First-principles data

Crystal & System & Functional & Remark & Result \\
\hline
amorphous SiO2 with 4.1 F per nm² & etch step (*O)SiF3 + HF(g) + NH3(g) → *OH + NH3(g) + SiF4(g) (HF breaking the last Si-O back bond, with NH3 as the proton's relay; once the site has reacted with 2 HF), at the Si that starts bonded to F at 1.56, F at 1.57, F at 1.57 and O at 1.60 Å, whose 1.60 Å bond breaks, 1.45 nm² cell & HSE06-D3(BJ)//r2SCAN+rVV10 & not checked against measurements; a proton is already shared or passed in the adsorbed state; one patch of a glass that a learned potential made; one site of one small amorphous model; the surface is metastable, as it has a lower form & co-adsorption energy of the two reactant molecules (negative if bound) -1.37 eV \\
β-Si3N4(0001) with 6.0 F and 6.0 NH per nm² & etch step (*N)SiF3 + HF(g) + HF(g) → *NH + HF(g) + SiF4(g) (HF breaking the last Si-N back bond, with a second HF as the proton's relay; once the site has reacted with 2 HF), 1.50 nm² cell & HSE06-D3(BJ)//r2SCAN+rVV10 & not checked against measurements & co-adsorption energy of the two reactant molecules (negative if bound) -0.78 eV; energy of reaction for infinitely separated reactants and products -0.72 eV; ΔE_rxn from isolated reactants to adsorbed products (before desorption) -1.32 eV; energy to remove the two co-adsorbed product molecules to the gas phase 0.60 eV \\